DFT results

hybrid DFT (HSE06) gives the complex formed by an O vacancy and Ca on the Hf site in monoclinic HfO2 (charge -1, spin 1/2, on the O site with 3 Hf at a mean 2.08 Å, about C1 symmetry, nucleus: Hf with 6 O at 2.04 to 2.23 Å, 3.44 Å from the atom with the most spin) (remark: hardly checked against measurements for such a metal; the orbital term is left out, and may be large; the isotropic part lacks core polarization) a ¹⁷⁷Hf isotropic hyperfine parameter a_iso of 105 MHz and a dipolar ¹⁷⁷Hf hyperfine coupling constant T (A∥ = a_iso + 2T) of 10.9 MHz.